Calculated properties

| Crystal | Symmetry | System | Functional | Remark | Result |
|---|---|---|---|---|---|
| Mn2GeI6 | P-31m, trigonal | - | r²SCAN | not the ground state | harmonic average of the effective mass of holes over crystal directions 1.321 m₀; maximum spin magnetic moment on a single atom 4.632 Bohr magnetons |
| Cs3K3H4F2 | C2 | - | r2SCAN+D3(BJ)-ATM+SOC | - | harmonic average of the effective mass of holes over crystal directions 1.281 m₀ |
| Ba2MgSi2O7 | P-421m | - | GGA-PBEsol | doubtful | harmonic average of the effective mass of holes over crystal directions 8.001 m₀ |
| HfS3 | P21/m | - | GLLB-SC | - | harmonic average of the effective mass of holes over crystal directions 0.733 m₀ |
| BaMgS2 | Pnma | - | GGA-PBEsol | - | harmonic average of the effective mass of holes over crystal directions 0.665 m₀; G_VRH 19.52 GPa; isotropic Young's modulus in the Voigt–Reuss–Hill (VRH) scheme 48.73 GPa; Poisson's ratio from the Hill-averaged bulk and shear moduli 0.248; speed of sound (longitudinal, polycrystalline) 3.970 km s⁻¹ |
| Pb2CdI6 | P-31m | - | PBEsol+D3(BJ) | - | harmonic average of the effective mass of holes over crystal directions 0.745 m₀ |
| LaBrI2 | P21/m | - | SOGGA | - | harmonic average of the effective mass of holes over crystal directions 0.680 m₀ |
| ScBi2S4Cl | C2/m | - | r2SCAN+D3(BJ)-ATM | - | harmonic average of the effective mass of holes over crystal directions 0.669 m₀ |
| Ag2MgSiS4 | Fmm2, orthorhombic | - | BLYP | doubtful | harmonic average of the effective mass of holes over crystal directions 1.105 m₀ |
| TiTeSe4O12 | P-1, triclinic | - | GGA-PBEsol | doubtful | harmonic average of the effective mass of holes over crystal directions 1.549 m₀ |
| ordered Mg0.75Hg0.25Se | P-43m, cubic | - | PBEsol+D3 | - | harmonic average of the effective mass of holes over crystal directions 0.366 m₀ |
| Pb2Hf5ZrO14 | Pm | - | r²SCAN | - | harmonic average of the effective mass of holes over crystal directions 2.158 m₀; PbZr3O7–PbHf3O7 mixing energy (P21/m endmembers as reference) -0.337 meV per atom |
| HfGeN2O | Cc, monoclinic | - | GGA-PBEsol | doubtful | harmonic average of the effective mass of holes over crystal directions 2.923 m₀ |
| ordered Hg0.25Zn0.25Cd0.5S | Amm2, orthorhombic | - | PBEsol+D3 | - | harmonic average of the effective mass of holes over crystal directions 0.235 m₀ |
| ordered InTe0.5Se0.5 | P63mc, hexagonal | 2D sheet, 1 layer | rev-vdW-DF2 | - | harmonic average of the effective mass of holes over crystal directions 0.223 m₀ |
| Te2Se | R3m, rhombohedral | 2D sheet, 2 layers | DFT-LDA | - | harmonic average of the effective mass of holes over crystal directions 0.532 m₀ |
| GaAl2As3 | Cmc21 | - | LAK | - | harmonic average of the effective mass of holes over crystal directions 0.301 m₀ |
| Cs4HF2Br | Pmmm, orthorhombic | - | GGA-PBEsol | - | harmonic average of the effective mass of holes over crystal directions 1.181 m₀; maximum zone-centre phonon frequency ω_max of the modelled cell 680.2 cm-1 |
| CdGa2GeN4 | I-42m | - | r²SCAN | doubtful | harmonic average of the effective mass of holes over crystal directions 0.406 m₀ |
| Bi2Se2Te | R3m, rhombohedral | - | DFT-LDA | - | harmonic average of the effective mass of holes over crystal directions 0.548 m₀ |
| NaKPH | P3m1, trigonal | - | r2SCAN+D3(BJ)-ATM | - | harmonic average of the effective mass of holes over crystal directions 1.073 m₀ |
| ZnBeGe2As4 | I-4, tetragonal | - | GAM | - | harmonic average of the effective mass of holes over crystal directions 0.102 m₀ |
| AlCuIrNb | F-43m, cubic | - | HLE17 | doubtful: the gap is so narrow that the bands may be inverted | harmonic average of the effective mass of holes over crystal directions 0.982 m₀ |
| Mg4Ac4Ge4I3Br | Pm | - | rev-vdW-DF2 | - | harmonic average of the effective mass of holes over crystal directions 0.558 m₀; MgAcGeBr–MgAcGeI mixing energy (R-3m endmembers as reference) 1.783 meV per atom |
| PtSrTeO6 | P312, trigonal | - | r²SCAN | - | harmonic average of the effective mass of holes over crystal directions 3.195 m₀ |
| GaAlGeO5 | Cmc21, orthorhombic | - | GGA-PBEsol | doubtful | harmonic average of the effective mass of holes over crystal directions 1.924 m₀ |
| SnHf2S5Se | Cm, monoclinic | - | HSE06+D3 | - | harmonic average of the effective mass of holes over crystal directions 0.487 m₀; Hf3S5Se–Sn3S5Se mixing energy (Cm endmembers as reference) 20.10 meV per atom |
| SrCa2N2 | P-3m1 | - | r²SCAN | - | harmonic average of the effective mass of holes over crystal directions 1.476 m₀ |
| B4P3As | I-42m, tetragonal | - | r²SCAN | - | harmonic average of the effective mass of holes over crystal directions 0.260 m₀ |
| Au4In4Te7Se | Cm | - | GAM | - | harmonic average of the effective mass of holes over crystal directions 0.513 m₀; AuInTe2–AuInSe2 mixing energy (I-42m endmembers as reference) 2.237 meV per atom |
| ZrTeHI | R3m | sheet, 2 layers | r2SCAN+D3(BJ) | - | harmonic average of the effective mass of holes over crystal directions 0.689 m₀ |
| PtS2 | R-3m, rhombohedral | 2D sheet, 1 layer | SCAN | doubtful | harmonic average of the effective mass of holes over crystal directions 0.782 m₀ |